DFT results

| crystal | symmetry | system | functional | result |
|---|---|---|---|---|
| S5 Se1 Sn3 | P3m1 | under biaxial strain of -1.5% in the (0001) plane | PBE+D3(BJ) | electron effective mass 0.36 m_e |
| ordered Hf₀.₅Zr₀.₅GeO₄ | Pm | cell parameters taken from HfZrTi₂O₈ | DFT (PBE) | mean distance to the nearest neighbour 1.895 Å; mean distance from the Ge site to its 5 nearest neighbours 1.880 Å |